Simulation summary

tetragonal Al1 Ir1 Mn1 Pt1 in I-4m2, No. 119 by DFT (r2SCAN) -> normalized volume derivative of the magnetic moment, (V/M)(dM/dV) 0.47, bulk modulus −V(∂P/∂V) 215 GPa
orthorhombic O1 Pt1 Y3 in Cmcm, No. 63 by DFT (r2SCAN) -> yttrium 4d density of states at the Fermi energy per eV per yttrium atom 0.89, platinum 5d density of states at the Fermi energy per eV per platinum atom 0.17, oxygen 2p density of states at the Fermi energy per eV per oxygen atom 0.029
monoclinic Br8 Ga2 K1 Pa1 in P2/m, No. 10 by r²SCAN+rVV10 shifted to the HSE06 gap -> refractive index at 589 nm for light polarized at 25° to a 2.07, 589 nm refractive index for polarization 26° off the c-axis 2.33, refractive index along the b axis at 589 nm 2.48
triclinic La4 O12 Zr3 in P-1, No. 2 by DFT (r2SCAN) -> number of electrons in occupied 5d states per La atom 1.1, occupied La 5d band center relative to the valence band maximum -2.25 eV, number of electrons in occupied 4f states per La atom 0.2, occupied La 4f band center relative to the valence band maximum -1.21 eV, number of electrons in occupied 4d states per Zr atom 1.7, occupied Zr 4d band center relative to the valence band maximum -2.67 eV
monoclinic Ca1 Cr1 O6 Si2 in C2/c, No. 15 by r²SCAN+U (remark: elastically unstable) -> elastic stiffness constant C11 180 GPa, elastic stiffness constant C12 84.2 GPa, elastic stiffness constant C13 64.5 GPa, elastic stiffness constant C22 140 GPa, elastic stiffness constant C23 55.8 GPa, elastic stiffness constant C33 275 GPa
monoclinic C10H5Ag2N3O4 in Cc, No. 9 by r²SCAN+rVV10 -> ⟨q_Bader⟩(Ag) 0.62 e, ⟨q_Bader⟩(C) 0.65 e, ⟨q_Bader⟩(O) -1.24 e, ⟨q_Bader⟩(N) -1.27 e, ⟨q_Bader⟩(H) 0.21 e
HfMo2 in I4/mmm by DFT (r2SCAN) -> average interband ε₂ between 800 and 2500 nm 30
monoclinic In2 K3 O6 Rh1 in C2/m, No. 12 by DFT (r2SCAN) -> average Bader volume per K atom 16.8 Å3, average Bader volume per In atom 12.3 Å3, average Bader volume per Rh atom 12.8 Å3, average Bader volume per O atom 13.0 Å3
orthorhombic Mg2 Ni2 Y5 in Cmce, No. 64 by DFT (r2SCAN) -> Drude plasma energy ħΩ_p 2.22 eV, root-mean-square Fermi velocity 2.57 ×10⁵ m/s, ρλ 27.2 ×10⁻¹⁶ Ω m², lowest Drude plasma frequency 1.79 eV, plasma frequency along the direction where it is highest 2.43 eV, resistivity × MFP along the best axis 23.1 ×10⁻¹⁶ Ω m²
monoclinic C2H12BI3N2 in P2_1/m, No. 11 by r²SCAN+rVV10 -> dE_g/dP -138 meV/GPa, calculated band-gap deformation potential dE_g/d ln V 1.46 eV, calculated volume deformation potential of the minimum direct band gap 1.46 eV, bulk modulus −V(∂P/∂V) 10.5 GPa
Rb3Sc2CrTe6 in C2/m by hybrid DFT (HSE06) -> calculated smallest valence-to-conduction band separation at the same k-point 1.28 eV, calculated Eg (with SOC) 0.87 eV
orthorhombic Cd1 Cs1 Se3 Tb1 in Cmcm, No. 63 by r²SCAN+rVV10 -> enthalpy of formation -1.61 eV atom⁻¹
Ba2CaPt7Al2 in R-3m by DFT (r2SCAN) -> spectral extent of optical hyperbolicity 0.00 eV, average interband ε₂ between 800 and 2500 nm 42
monoclinic B2 Ba2 O6 Sr1 in C2/m, No. 12 by DFT (r2SCAN) -> CBM effective mass 0.67 m_e
tetragonal Ga1 Pt5 Zn4 in P4/mmm, No. 123 by DFT (r2SCAN) -> (ρλ)_max (worst transport axis) 13.7 ×10⁻¹⁶ Ω m²
orthorhombic Ni1 Pt2 in Immm, No. 71 by DFT (r2SCAN) -> DOS(EF) (with SOC) 1.05 per eV per atom, cohesive energy with SOC 5.01 eV atom⁻¹
monoclinic Na2 Pa1 Pb3 Se6 in C2/m, No. 12 by r²SCAN+rVV10 shifted to the HSE06 gap -> calculated energy difference ΔE (absorption onset minus band gap) 1.19 eV, absorption threshold for vertical transitions at α = 10 μm⁻¹ 4.06 eV, direct absorption coefficient at 589 nm 0.00 per μm, ideal solar cell efficiency for a 0.5 μm thick absorber with direct absorption only 6.2 %
orthorhombic Fe1 Ni1 in Pnma, No. 62 by DFT (r2SCAN) -> (ρλ)_max (worst transport axis) 13.3 ×10⁻¹⁶ Ω m², spin polarisation of the current 88 %
tetragonal Au1 Ba1 Ge1 Mg2 in I4mm, No. 107 by DFT (r2SCAN) -> interband ε2 at 3 eV 11, interband ε2 at 5 eV 5.8
monoclinic CuHPO3·2H2O in P2_1/c, No. 14 by r²SCAN+rVV10 shifted to the HSE06 gap -> RI (long-wavelength limit) 1.62, clamped-ion dielectric permittivity ε(∞) 2.62, refractive index n (λ = 589 nm) 1.64, long-wavelength birefringence 0.058, Δn at 589 nm 0.069, Abbe number Vd 46
tetragonal Cl7 Cs3 Ti1 in P4/mbm, No. 127 by r²SCAN+rVV10 -> VB1–VB2 splitting 0.00 eV
rhombohedral B6 O18 Pb8 Zn1 in R-3, No. 148 by DFT (r2SCAN) -> V/N 14.7 A^3/atom
Y2ScAu2 in P4/mbm by DFT (r2SCAN) -> DOS(EF) (with SOC) 1.23 per eV per atom
cubic Hf1 Mo1 Pt1 Zr1 in F-43m, No. 216 by DFT (r2SCAN) -> unscreened free-electron (Drude) plasma energy 3.56 eV, lowest plasmon energy 13.96 eV, −ε1/ε2 at 633 nm 0.07, solar absorptance αs (opaque) 40 %, luminous transmittance of a 10 nm thick film 21 %, average interband ε₂ between 800 and 2500 nm 50